Computed values

Task: estimate the PBEsol result for tetragonal TiFe2Ga in P4/mmm, #123.
Answer: lowest ω_opt(Γ) (< 0 if imaginary) 172.9 cm^-1

Task: estimate the r2SCAN result for tetragonal Sc5PdGa4 in P4/mmm, #123.
Answer: lowest ω_opt(Γ) (< 0 if imaginary) 66.12 cm^-1

Q: What does PBEsol give for tetragonal KLaSn2O6 in P4/mmm, #123?
A: The lowest ω_opt(Γ) (< 0 if imaginary) is 34.38 cm^-1, the average ε∞ is 4.631, the polarization-averaged long-wavelength refractive index is 2.152 and the birefringence Δn (ne − no) is -0.023.

Task: estimate the HSE06 result for rhombohedral BaNiCu2 in R-3m, #166.
Answer: lowest ω_opt(Γ) (< 0 if imaginary) 47.27 cm^-1

Task: estimate the PBEsol result for monoclinic Ba2UAu2S5 in C2/m, #12 (remark: doubtful).
Answer: lowest ω_opt(Γ) (< 0 if imaginary) 19.14 cm^-1

Task: estimate the r2SCAN result for MnPtGe in P63/mmc.
Answer: lowest ω_opt(Γ) (< 0 if imaginary) -78.97 cm^-1

Task: estimate the HSE06 result for orthorhombic MoRuCoAl in Pmmm, #47.
Answer: lowest ω_opt(Γ) (< 0 if imaginary) 127.8 cm^-1

Task: estimate the PET-OMat-S (machine-learned potential) result for HgAsN in P3m1 (remark: doubtful: it relaxed to a cell whose proportions differ from the given one's by over 8%).
Answer: lowest ω_opt(Γ) (< 0 if imaginary) 12.13 cm^-1

Task: estimate the WC result for a sheet of WS2 (-0.5% biaxial strain in its plane).
Answer: lowest ω_opt(Γ) (< 0 if imaginary) 294.0 cm^-1

Q: What does SevenNet-0 (machine-learned potential) give for orthorhombic RuPdNi2B2 in Fmm2, #42?
A: The lowest ω_opt(Γ) (< 0 if imaginary) is -100.0 cm^-1.

Task: estimate the MACE-MPA-0 (machine-learned potential) result for triclinic BaNa2SiS3Se in P1, #1.
Answer: lowest ω_opt(Γ) (< 0 if imaginary) 72.86 cm^-1

Q: What does rVV10 give for triclinic C9H7N3OSe in P-1, #2?
A: The lowest ω_opt(Γ) (< 0 if imaginary) is 50.44 cm^-1.

Q: What does PBEsol give for Zr2GaB in R-3m?
A: The lowest ω_opt(Γ) (< 0 if imaginary) is 142.6 cm^-1.

Task: estimate the PET-OMAD-S (machine-learned potential) result for In3AlSb3P in P3m1.
Answer: lowest ω_opt(Γ) (< 0 if imaginary) 28.94 cm^-1

Task: estimate the PBEsol result for tetragonal WPt6Sn in P4/mmm, #123.
Answer: lowest ω_opt(Γ) (< 0 if imaginary) 54.55 cm^-1

Q: What does PET-OMAD-S (machine-learned potential) give for tetragonal TaTcIrIn in P42/mmc, #131?
A: The lowest ω_opt(Γ) (< 0 if imaginary) is 91.31 cm^-1.

Task: estimate the SevenNet-0 (machine-learned potential) result for Pt12CuNi2 in I4/m.
Answer: lowest ω_opt(Γ) (< 0 if imaginary) 58.00 cm^-1

Task: estimate the EAM (force field) result for Fe5PtNi6 in Immm.
Answer: lowest ω_opt(Γ) (< 0 if imaginary) 79.02 cm^-1

Q: What does PBEsol give for monoclinic Ag3Cd2BiO6 in C2/m, #12?
A: The lowest ω_opt(Γ) (< 0 if imaginary) is 31.45 cm^-1.

Task: estimate the MACE-MPA-0 (machine-learned potential) result for monoclinic Pt2NiAgCu8 in P2/m, #10.
Answer: lowest ω_opt(Γ) (< 0 if imaginary) 62.24 cm^-1

Task: estimate the PBEsol result for monoclinic Al4BAs3Sb2 in Cm, #8.
Answer: lowest ω_opt(Γ) (< 0 if imaginary) 62.90 cm^-1

Task: estimate the PET-MAD-S 1.6 (machine-learned potential) result for trigonal Hf10Si6C in P-31m, #162.
Answer: lowest ω_opt(Γ) (< 0 if imaginary) 77.91 cm^-1

Q: What does MACE-MPA-0 (machine-learned potential) give for orthorhombic Zr3SiO in Cmcm, #63?
A: The lowest ω_opt(Γ) (< 0 if imaginary) is 103.2 cm^-1.

Task: estimate the PET-OMat-S (machine-learned potential) result for tetragonal WCo6 in I4/mmm, #139.
Answer: lowest ω_opt(Γ) (< 0 if imaginary) 88.51 cm^-1

Task: estimate the PBEsol result for RuW3Ni2Co2Al8 in Fmmm.
Answer: lowest ω_opt(Γ) (< 0 if imaginary) -46.83 cm^-1

Q: What does PBEsol give for trigonal Sc3Ag2Cu in P-3m1, #164?
A: The lowest ω_opt(Γ) (< 0 if imaginary) is 55.94 cm^-1.

Task: estimate the PBEsol result for rhombohedral SrFeSb2O6 in R3, #146.
Answer: lowest ω_opt(Γ) (< 0 if imaginary) 100.8 cm^-1

Q: What does SevenNet-0 (machine-learned potential) give for orthorhombic GaLuO3 in Cmcm, #63?
A: The lowest ω_opt(Γ) (< 0 if imaginary) is 84.24 cm^-1.

Task: estimate the PET-OMat-S (machine-learned potential) result for orthorhombic TaWCu2Rh2 in Imm2, #44.
Answer: lowest ω_opt(Γ) (< 0 if imaginary) -61.77 cm^-1

Q: What does PBEsol give for SrCuSeF in P4/nmm (on the lattice of SrCuSF)?
A: The lowest ω_opt(Γ) (< 0 if imaginary) is 70.39 cm^-1, the average ε∞ is 6.141 and the polarization-averaged long-wavelength refractive index is 2.478.

Q: What does PBEsol give for cubic Ba2HgMoO6 in Fm-3m, #225?
A: The lowest ω_opt(Γ) (< 0 if imaginary) is -139.9 cm^-1, the average ε∞ is 5.936, the polarization-averaged long-wavelength refractive index is 2.436 and the birefringence Δn (ne − no) is 0.000.

Task: estimate the vdW-DF3-opt1 result for hexagonal Cs2AgAuS2 in P-6m2, #187.
Answer: lowest ω_opt(Γ) (< 0 if imaginary) 38.18 cm^-1